Computed values

formula  system  method  remark  work of adhesion between TaN (bottom) and Ir (top) [J/m²]
N-terminated NaCl-type TaN(111)/fcc Ir(111) heterostructure  lower crystal first, 3:4 ratio of surface cells, max. strain 0.5%, 30° between close-packed directions of adjacent crystals  r2SCAN  this method missed its lab check; an idealized interface; a layer is distorted or partly rebuilt; counted to the lower form of the bare face  3.54